First-principles data

[HSE06 (VASP, on a learned potential's structure)] B hopping along Si²⁺-O-Si⁴⁺ at a Si(001)/SiO2 interface, model B (across 21: Si-O-Si 150°) with charge +1: defect formation energy E_form (atom referenced to its energy in c-Si, reference host in the same charge state) = 1.52 eV, net energy change on hopping = 0.169 eV
[PET-MAD (a learned potential)] B hopping along Si³⁺-O-Ge(for Si⁴⁺) at a Si(110)/SiO2 interface, model E (across 2: Si-O-Si 121°) with charge +1: defect formation energy E_form (atom referenced to its energy in c-Si, reference host in the same charge state) = 3.01 eV, net energy change on hopping = -0.667 eV
[HSE06] Ga hopping along O-Al(for Si⁴⁺)-O at a rough Si(001)/SiO2 interface (around 19: Si-O-Si 142° and 132°) with charge -1: defect formation energy E_form (atom referenced to its energy in c-Si, reference host in the same charge state) = 0.0379 eV, migration barrier height ΔEm = 0.391 eV
[r2SCAN (CP2K, relaxed, mesh: 1, test path: True)] H hopping along O-Si⁴⁺-O at a thick rough Si(001)/SiO2 interface, model A (around 21: Si-O-Si 136° and 142°) at -1.5% strain with charge +1: defect formation energy E_form (atom referenced to its energy in c-Si, reference host in the same charge state) = -0.731 eV, migration barrier height ΔEm = 1.33 eV
[PET-MAD (a learned potential)] a-SiO2 model A with Na migrating along O-Si(IV)-O around site 40 (Si-O-Si = 128° and 128°, charge state +1): defect formation energy E_form (atom referenced to its energy in c-Si, reference host in the same charge state) = -3.76 eV, net energy change on hopping = -0.0526 eV
[HSE06 (VASP, on a learned potential's structure)] O hopping along C(for Si²⁺)-Ge(for Si³⁺)-O at a Si(001)/SiO2 interface, model B (entry 16: Si-Si 2.32 Å, Si-O-Si 138°) at -4.0% strain with charge +1: defect formation energy E_form (atom referenced to its energy in c-Si, reference host in the same charge state) = -0.102 eV, net energy change on hopping = 5.05 eV
[PET-MAD (a learned potential)] Mg hopping along O-Si⁴⁺-O in amorphous SiO2, model A (around 40: Si-O-Si 128° and 128°) with charge +2: defect formation energy E_form (atom referenced to its energy in c-Si, reference host in the same charge state) = -2.02 eV, net energy change on hopping = 1.55 eV
[PET-MAD (a learned potential)] O hopping along O-Si⁴⁺-O at a thick Si(001)/SiO2 interface, model D (around 16: Si-O-Si 131° and 139°) with charge +1: defect formation energy E_form (atom referenced to its energy in c-Si, reference host in the same charge state) = 4.09 eV, net energy change on hopping = 0.0895 eV
[HSE06] germanium migrating along the O-Si(IV)-O linkage at the interface between Si(110) and SiO2 at a strain of -0.1% and a total charge of +1 (model A, around site 21, Si-O-Si angles of 141° and 117°): defect formation energy E_form (atom referenced to its energy in c-Si, reference host in the same charge state) = 4.49 eV, migration barrier height ΔEm = 0.113 eV
[HSE06] Cu in charge state +1 migrating along O-Si⁴⁺-O in amorphous SiO2 (model B, around site 70, Si-O-Si angles 132° and 141°): defect formation energy E_form (atom referenced to its energy in c-Si, reference host in the same charge state) = -0.807 eV, net energy change on hopping = -3.32 eV, migration barrier height ΔEm = 0.00326 eV